Calculated properties

We ran r2SCAN+rVV10 on an In atom (in C2H6In; bonded to 2 C, and to 4 Mo of the surface) of the adsorbed product of the step InMe3 → InMe2* + Me* on bare Mo(110) (coverage 0.89 per nm²) (remark: the product may have lower forms) and found that its shortest bond length In-C is 2.16 Å, its longest bond length In-C is 2.58 Å, its shortest bond length In-Mo (to the surface) is 2.72 Å, its longest bond length In-Mo (to the surface) is 3.15 Å and its height above the adsorbate-free surface's top heavy atom is 2.3 Å.
We ran r2SCAN+rVV10 on an In atom (in C2H6In; bonded to 2 C, and to 2 N of the surface) of the adsorbed product of the step N-H* + InMe3 → N-InMe2* + CH4 on (0001) face of beta-Si₃N₄ bearing 6.0 NH₂ and 6.0 NH species per square nanometre (surface coverage 0.67 nm⁻²) (remark: the product may have lower forms) and found that its shortest bond length In-C is 2.19 Å, its longest bond length In-C is 2.21 Å, its shortest bond length In-N (to the surface) is 2.17 Å, its longest bond length In-N (to the surface) is 2.41 Å and its height above the adsorbate-free surface's top heavy atom is 0.5 Å.
When an In atom (bonded to 3 C, and to O of the surface) of intact adsorbed InMe3 on hydroxylated monoclinic HfO2(-111), with 2.3 terminal OH and 2.3 bridging OH per nm² (coverage 0.76 per nm²) is calculated with r2SCAN+rVV10, the shortest bond length In-C is 2.16 Å, the longest bond length In-C is 2.49 Å, the bond length In-O (to the surface) is 2.22 Å and the height above the adsorbate-free surface's top heavy atom is 1.1 Å.
When an In atom (in C2H6InO3; bonded to 2 C, and to O of the surface) of the adsorbed product of the step O-InMe2* + O3 → O-InMe(CH2-OOOH)* (earlier: InMe3 binds at O-H and loses Me as CH4) on α-cristobalite SiO2(101) with 4.9 single silanols per nm² (coverage 0.61 per nm²) is calculated with r2SCAN+rVV10 (remark: the product may have lower forms), the shortest bond length In-C is 2.13 Å, the longest bond length In-C is 2.17 Å, the bond length In-O (to the surface) is 2.11 Å and the height above the adsorbate-free surface's top heavy atom is 1.3 Å.